First-principles data

Q: What does WC give for Hf2TiIr9 (P-3m1)?
A: The calculated energy band gap is 0.00 eV.

Q: What does SOGGA11-X give for Cu2TlBSe4 (I-4)?
A: The calculated energy band gap is 2.60 eV.